First-principles data

- TaPdPt6 in P4/mmm: r2SCAN meta-GGA rigidity modulus 95.4 GPa, Young's modulus 256 GPa, Poisson ratio 0.34, density 19.7 g/cm³, bulk modulus under hydrostatic loading 264 GPa, elastic anisotropy index Aᵁ 0.44
- rhombohedral MgCdBr4 in R-3m, #166: r2SCAN + spin-orbit coupling spin splitting ΔEVB 0.00 meV, valence-band linear Rashba/Dresselhaus spin-splitting coefficient 0.00 eV Å, spin-orbit-induced spin splitting in the conduction band 0.00 meV, spin-splitting strength α in the conduction band 0.00 eV Å
- hexagonal Ti4AlGeC2 in P-6m2, #187: r2SCAN meta-GGA first-neighbor distance r(Ti–C) 2.11 Å, first-neighbor distance r(Ti–Ge) 2.74 Å, first-neighbor distance r(Ti–Al) 2.87 Å
- rhombohedral Sc4CuAgAu2 in R-3m, #166: r2SCAN meta-GGA elastic modulus c11 167 GPa, elastic modulus c12 79.5 GPa, elastic modulus c13 68.4 GPa, elastic modulus c33 177 GPa, elastic modulus c44 36.4 GPa, elastic modulus c14 -11.2 GPa